Simulation summary

DFT (PBEsol) run on MnFeRhGe in F-43m, No. 216, -2.4% (111) biaxial strain finished: density of states within about 0.2 eV of the Fermi level = 0.610 states/eV per atom, mean Fermi velocity = 1.806 10⁵ m/s, spin polarisation near the Fermi level = 90.72 %, largest spin moment on one atom = 2.936 μB, magnetocrystalline anisotropy (positive for an easy axis) = -0.031 meV/atom, magnetocrystalline anisotropy per volume (positive for an easy axis) = -0.419 MJ/m³
DFT (PBEsol) run on ScRhIn5 in P4/mmm, No. 123, +1% strain along the [100] axis, no transverse cell relaxation finished: density of states within about 0.2 eV of the Fermi level = 0.334 states/eV per atom, energy relative to the unstrained cell = 0.898 meV/atom, uniaxial stress, positive in tension = 1.420 GPa